Simulation summary

| crystal | symmetry | system | theory | remark | result | expt. |
|---|---|---|---|---|---|---|
| baddeleyite-type HfO2 | - | Re-on-Hf substitution, spin state with total moment 0 μB for defect charge +3 and 1 μB for defect charge +2 | HSE | - | (+3/+2) charge transition level above the VBM 1.21 eV; (+3/+2) charge transition level below the CBM 4.50 eV | - |
| vacancy of P in free-standing monolayer phosphorene | - | - | HSE | such values missed their lab check | acceptor ionization energy (0/-1) 1.05 eV; (0/-1) charge transition level below the CBM 0.55 eV; vacuum-referenced (0/-1) charge transition level -4.41 eV | - |
| wurtzite GaN | - | vacancy–Mn complex (V_Ga–Mn_Ga), spin state with total moment 2 μB for defect charge -1 and 3 μB for defect charge -2 | DD-r2SCAN | the spin is unsure; may be a broken-symmetry spin state | (-1/-2) charge transition level above the VBM 2.12 eV; (-1/-2) charge transition level below the CBM 1.57 eV | - |
| monoclinic ZrO2 | - | N-on-O substitution, at the 4e position, surrounded by 3 zirconium and 1 oxygen atoms averaging 2.21 Å away | HSE | an unsure finite-size correction; the carriers may be the host's own; a charge may not be stable; the host's gap may be too narrow; not checked against measurements | (+5/+4) charge transition level above the VBM 0.63 eV; (+5/+4) charge transition level below the CBM 4.64 eV | - |
| β-Si3N4 | - | Sb-on-Si substitution, spin state with total moment 1 μB for defect charge -2 and 0 μB for defect charge -3 | r²SCAN | it has rearranged away from the named sites; this method missed its lab check | (-2/-3) charge transition level above the VBM 4.61 eV; (-2/-3) charge transition level below the CBM 0.38 eV | - |
| P on Se's site in free-standing monolayer 1T-ZrSe2 | - | - | r2SCAN+rVV10 | such values missed their lab check | (+1/-1) charge transition level above the VBM 0.00 eV; (+1/-1) charge transition level below the CBM 0.84 eV; vacuum-referenced (+1/-1) charge transition level -5.99 eV | - |
| 4H-SiC | - | O–N complex (O_i–N_i), charge-state-specific ground-state geometry | r²SCAN | not checked against measurements | (+1/-1) charge transition level above the VBM 1.18 eV; shift per unit pressure of the (+1/-1) defect level measured from the valence band edge, ET − EV -2 meV/GPa; pressure coefficient of the (+1/-1) transition level relative to the conduction band, as depth below the CBM 4 meV/GPa | - |
| α-quartz SiO2 | P3221 | vacancy of O next to a vacancy of Si, net spin 0 μB at charge 0 and 1 μB at charge -1, in a metastable form at charge -1 | HISS | this method missed its lab check | acceptor ionization energy (0/-1) 4.61 eV; (0/-1) charge transition level below the CBM 4.36 eV | - |
| HfZrO4 | Cmmm | Si on O's site, on the 4g site with 1 Hf + 2 Zr neighbours at a mean 2.10 Å | DD-RSH-CAM | an unsure finite-size correction | (+6/+4) charge transition level above the VBM 3.74 eV; (+6/+4) charge transition level below the CBM 2.71 eV | - |
| Ru_Mo in free-standing monolayer 2H-MoS2 | - | - | HSE | a charge is only barely stable; such values missed their lab check | (+2/+1) charge transition level above the VBM 0.02 eV; (+2/+1) charge transition level below the CBM 2.20 eV; vacuum-referenced (+2/+1) charge transition level -6.36 eV | - |
| orthorhombic Si2ON2 | Cmc2_1, orthorhombic | Co-on-Si substitution | HSE | less sure for a partly filled d or f shell; the host's gap may be too narrow; this method missed its lab check | (+1/0) charge transition level above the VBM 0.13 eV; donor ionization energy (+1/0) 6.46 eV; acceptor ionization energy (0/-1) 1.31 eV; (0/-1) charge transition level below the CBM 5.29 eV; (-1/-2) charge transition level above the VBM 3.53 eV; (-1/-2) charge transition level below the CBM 3.06 eV | - |
| ScAl7N8 | Cm | Si on Sc's site, an ordered alloy | r2SCAN with HSE06 band edges + a polaron self-interaction correction | the host's gap may be too narrow; this method missed its lab check | (+1/0) charge transition level above the VBM 4.97 eV; donor ionization energy (+1/0) 0.37 eV | - |
| K adatom defect in free-standing monolayer WSe2 (2H phase) | - | - | HSE | depends on the cell's size; such values missed their lab check | acceptor ionization energy (0/-1) 2.37 eV; (0/-1) charge transition level below the CBM -0.30 eV; vacuum-referenced (0/-1) charge transition level -3.10 eV | - |
| c-Si | - | substitutional Fe, spin state with total moment 3 μB for defect charge +1 and 4 μB for defect charge 0 | r²SCAN | the spin is unsure; this method missed its lab check | (+1/0) charge transition level above the VBM 0.06 eV; donor ionization energy (+1/0) 0.71 eV | Si (Fd-3m): defect level above the valence band = 0.4 eV (for Fe, donor), defect level below the conduction band = 0.7 eV (for Fe, donor) |
| an adatom of Na on free-standing monolayer 2H-WS2 | - | - | r2SCAN+rVV10 | a shallow level, mostly set by the cell's size; depends on the cell's size; such values missed their lab check | (+1/0) charge transition level above the VBM 1.58 eV; donor ionization energy (+1/0) 0.39 eV; vacuum-referenced (+1/0) charge transition level -4.37 eV | - |
| diamond-cubic Ge | Fd-3m, cubic | Si–N complex (Si_Ge–N_Ge), spin state with total moment 0 μB for defect charge +1 and 1 μB for defect charge 0 | r²SCAN | one charge would lose its carrier to a band; this method missed its lab check | (+1/0) charge transition level above the VBM -0.09 eV; donor ionization energy (+1/0) 0.54 eV | - |